Q: What does PET-OMAD-S (machine-learned potential) give for GaNiV4(010) surface (#65) (d_slab = 12.4 Å)?
A: The E_surf is 3.26 J/m2.

Q: What does r²SCAN+rVV10 give for NiCa4 (#166)?
A: The average DOS within approximately ±0.4 eV of the Fermi level is 0.682 states/eV per atom.

Q: What does r2SCAN give for a neutral In-on-Ga antisite defect in Ga2In3Ba3 (#194) (32 atoms per supercell, pure elements as reference)?
A: The E_f is -0.15 eV.

Q: What does MS1 give for the (001) surface of Sc2InN (Cmcm) (11.2 Å film)?
A: The vacuum work function is 3.26 eV.

Q: What does r2SCAN give for VTiGe(001) surface (#62) (d_slab = 8.0 Å)?
A: The vacuum work function is 4.18 eV.

Task: estimate the PBEsol result for HNiOCl(11-20) surface (#186) (d_slab = 6.6 Å).
Answer: E_surf 0.47 J/m2

Task: estimate the r2SCAN result for the neutral N interstitial in ZrPS (#12) (30 atoms per supercell).
Answer: largest atomic shift in the host crystal 0.171 Å

Task: estimate the r2SCAN result for a Ni-for-Co substitution in In3Co2 (#164) (on 1 of 12 sublattice sites) (remark: doubtful: the cells may differ in a second way, such as a distortion that only some of them made, so their differences needn't come from the stated change).
Answer: lattice constant a 4.404 Å, unit-cell edge length c 5.346 Å, average distance from the dopant site to its 11 nearest neighbors 2.776 Å and ΔV/V (per-atom volumes) 0.768 %

Q: What does HSE06 give for CsNaLi4Bi2 (P3m1)?
A: The formation energy is -0.54 eV/atom.

Task: estimate the r²SCAN+D3(BJ)-ATM result for a neutral Ga vacancy defect in ordered Sc0.5In0.25Ga0.25N (#160) (32 atoms per supercell, pure elements as reference).
Answer: E_f 5.92 eV

Q: What does LDA give for the (110) surface of K2Li2SnTe4 (Fmm2) (13.0 Å film) (remark: doubtful: it includes the strain energy of another functional's geometry)?
A: The E_surf is 0.35 J/m2.

Task: estimate the r2SCAN result for a sheet of TaSn2Se6.
Answer: average DOS within approximately ±0.4 eV of the Fermi level 0.237 states/eV per atom

Q: What does r2SCAN give for a W-for-Hf substitution (4-fold site) in NbHf3CN2 (#107) (on 1 of 15 sublattice sites)?
A: The lattice constant a is 4.497 Å, the unit-cell edge length c is 9.056 Å, the average distance from the dopant site to its 4 nearest neighbors is 2.227 Å and the ΔV/V (per-atom volumes) is -1.113 %.

Q: What does GAM give for KLiRhF6 (P312)?
A: The largest atomic spin magnetic moment is 0.690 μ_B.

Q: What does PBEsol give for Sc substituting for Hf (8-fold site) in Hf3GeO8 (I-42m) (1 in 12) (remark: doubtful)?
A: The substitutional energy is 2.73 eV.

Task: estimate the r2SCAN result for MoNb2Ti (#216).
Answer: lattice constant a 6.467 Å, mass per unit volume 8.094 g/cm³, average nearest-neighbour interatomic distance 2.800 Å and shortest interatomic distance 2.800 Å

Task: estimate the r2SCAN result for Al5NiSc3(10-10) surface (#189) (d_slab = 17.3 Å).
Answer: average nearest-neighbour interatomic distance 2.621 Å, height difference between the highest and lowest nuclei in the film 15.98 Å and shortest interatomic distance 2.527 Å

Q: What does HSE06 give for a neutral P vacancy defect (site 2 of 4) in ordered In0.2Al0.8P0.8As0.2 (#44) (30 atoms per supercell, pure elements as reference) (remark: doubtful: it includes the strain energy of another functional's geometry)?
A: The E_f is 4.72 eV.

Task: estimate the r2SCAN result for KFr3BrCl3 (#38).
Answer: Debye temperature from elastic constants 113.4 K

Task: estimate the r2SCAN result for a neutral La-on-In antisite in CsCl-type LaIn (Pm-3m) (32-atom cell).
Answer: average DOS within approximately ±0.4 eV of the Fermi level 0.727 states/eV per atom

Q: What does PBEsol give for Ti6CBi2(101) surface (#139) (d_slab = 19.4 Å)?
A: The vacuum work function is 3.95 eV.

Task: estimate the r²SCAN+D3(BJ) result for a neutral Bi vacancy defect (next to 3 Se and 3 Te) in Bi2Sb4Se3Te6 (#156) (45 atoms per supercell).
Answer: mean outward relaxation of the nearest neighbours around the defect 0.087 Å and largest atomic shift in the host crystal 0.339 Å

Task: estimate the r²SCAN+D3(BJ) result for Ga2Se3 (digallium triselenide) (#12).
Answer: lattice constant a 13.48 Å, unit-cell parameter b 3.691 Å and unit-cell edge length c 10.17 Å

Q: What does HSE06 give for ZnRhHfSc(110) surface (#99) (d_slab = 4.6 Å) (remark: doubtful: it includes the strain energy of another functional's geometry)?
A: The E_surf is 1.56 J/m2.

Measurements on undoped SrHfO3 (cubic perovskite, Pm-3m) find a band gap of 6.1 eV.
Q: What does PBEsol give for Er substituting for Sr (8-fold site) in SrHfO3 (Cmcm) (12.5% Er)?
A: The theoretical max. energy gap near EF is 0.960 eV and the theoretical highest occupied to lowest unoccupied eigenvalue gap is 0.000 eV.

Q: What does r2SCAN give for NiCo2Nb(0001) surface (#166) (d_slab = 12.3 Å)?
A: The average DOS within approximately ±0.2 eV of the Fermi level is 0.613 states/eV per atom, the spin polarization near the Fermi level is -48.26 % and the largest atomic spin magnetic moment is 1.331 μ_B.

Task: estimate the r2SCAN result for N substituting for O in CdPbO3 (R-3) (1 in 18).
Answer: net spin magnetisation per cell 1.04 μ_B

Q: What does SevenNet-0 (machine-learned potential) give for a Se-for-P substitution (site 2 of 3) in In6P3AsSb2 (#6) (on 1 of 6 sublattice sites)?
A: The substitutional energy is -0.66 eV.

Q: What does HSE06 give for a freestanding sheet of GeP (germanium monophosphide)?
A: The theoretical max. energy gap near EF is 2.031 eV and the theoretical highest occupied to lowest unoccupied eigenvalue gap is 2.031 eV.

Task: estimate the r2SCAN result for VLaN2 (#144).
Answer: lattice constant a 5.577 Å and unit-cell edge length c 6.632 Å

Q: What does r2SCAN give for the (0001) facet of PuCl3 (plutonium(III) chloride) (#176) (d_slab = 4.2 Å)?
A: The E_surf is 0.11 J/m2.

Task: estimate the HSE06 result for a thin (001)-oriented layer of NiIrO4 (~10 Å thick, indexed on the ordered crystal's axes, outermost O replaced by N) (remark: doubtful).
Answer: theoretical electronic band gap 0.32 eV